1. Mg at the Σ19 (331)[1-10] symmetric tilt grain boundary in fcc Al, with 1.15 solute atoms per square nanometre: RPBE (remark: the same calculation in r2SCAN missed its lab check) impurity segregation energy at its preferred segregation site, relative to its preferred site in bulk aluminum (negative if bound) -0.23 eV